- the reaction Ru(PF3)3* → Ru(PF3)2* + PF3* on Ru(0001): r2SCAN+rVV10//rev-vdW-DF2 (remark: this method puts whole depositions too far uphill) reaction energy (each species adsorbed separately) -0.29 eV
- surface reaction CH3N(CH)CCH2_ads → CH3N(CH)CCH_ads + H_ads on CoAl(110), Al/Co termination: RPBE//rev-vdW-DF2 (remark: not checked against measurements) reaction energy (each species adsorbed separately) -0.54 eV